Calculated properties

Ta4SnC2P (No. 187); GGA-PBEsol (remark: without LO-TO splitting); highest zone-center phonon: 663 cm⁻¹
BaCu2SiTe3Se (No. 8); rev-vdW-DF2; volume: 28.5 Å³ per atom
ordered GeZr0.5Ti0.5O4 (No. 35); GGA-PBEsol; volume: 10.5 Å³ per atom
LiBeP (No. 129), -0.75% uniaxial strain along [001]; GW (G₀W₀@PBE); calculated band gap: 1.97 eV
Ga7P3As2Sb2 (No. 160), +2.4% shear strain between [11-20] and [0001]; GGA-PBEsol; lowest optical phonon at the zone centre (negative if imaginary): 30.99 cm⁻¹
Sb2Al3P5 (No. 119), at 3 GPa; PET-OMat-S (machine-learned potential); volume: 22.9 Å³ per atom
ZnTiO3 (No. 2); HSE; calculated smallest direct gap: 5.129 eV; vs measured: ZnTiO3 (R-3): band gap = 3.06 eV
ScTiCu4SiAl (No. 123); AM05; density of states within about 0.2 eV of the Fermi level: 0.352 states/eV per atom
Ni2P (No. 225); r²SCAN; bulk modulus: 198 GPa
CsKTe (No. 131); RS-DDH; calculated smallest direct gap: 3.384 eV
SrZn3In (No. 107); SevenNet-l3i5 (machine-learned potential); volume: 23.0 Å³ per atom
W2ReS5Te (No. 8); HSE06+D3(BJ); density of states within about 0.4 eV of the Fermi level: 0.242 states/eV per atom
SrRuHgH6 (No. 160); OFR2; formation energy: -0.23 eV per atom
LuGe2TaO8 (I-4), on the lattice of ScGe2TaO8; r²SCAN; mean distance to the nearest neighbour: 1.816 Å; mean distance from the Lu site to its 8 nearest neighbours: 2.239 Å
NaAlS2 (C2/c); r²SCAN (remark: doubtful); hole mass (harmonic mean over directions): 1.717 m_e
RuCuAl2 (Cmmm); GAM; density of states within about 0.2 eV of the Fermi level: 0.392 states/eV per atom
MgTi2O4 spinel (No. 227), +2% uniaxial strain along [001]; HSE; calculated band gap: 0.00 eV
TiSnO4 (No. 119); HSE; density: 5.101 g/cm³; mean distance to the nearest neighbour: 1.978 Å; mean distance from Ti to its 6 nearest neighbours: 1.973 Å; mean distance from Sn to its 6 nearest neighbours: 2.038 Å
Y2CrN (No. 12); GGA-PBEsol; lattice constant a: 5.873 Å; lattice constant b: 3.390 Å; lattice constant c: 7.776 Å; density: 5.404 g/cm³; mean distance to the nearest neighbour: 2.566 Å; mean distance from Cr to its 12 nearest neighbours: 3.239 Å
Ga2SbS4 (No. 87), +0.8% biaxial strain in the (001) plane; HSE (remark: doubtful: a missing or small moment may come from starting with too little spin, or none); density of states within about 0.2 eV of the Fermi level: 0.676 states/eV per atom
Al2Se2Te (No. 109); r²SCAN; hole mass (harmonic mean over directions): 1.578 m_e
CsNa2Bi (No. 59), -0.5% uniaxial strain along [010]; HSE (remark: without LO-TO splitting); highest zone-center phonon: 182 cm⁻¹
Na3Ag2AuF6 (No. 12), +0.8% biaxial strain in the (001) plane; MS-PBEl; volume: 16.4 Å³ per atom
BeHg2TeSe2 (No. 36); r²SCAN; highest zone-centre vibration of the computed cell: 491.6 cm⁻¹; energy of mixing from BeHg2Te3 and BeHg2Se3 in the Cmc21 structure: 15.10 meV/atom